magnesium palladium aluminum silicide (MgPd4Al2Si) [P4/mmm, #123] by r²SCAN -> energy width of the hyperbolic regime 0.00 eV, chroma √(a*² + b*²) 23, color coordinate L* 69, a* value 22, CIE b* 6, smallest eigenvalue of the plasma frequency tensor 7.31 eV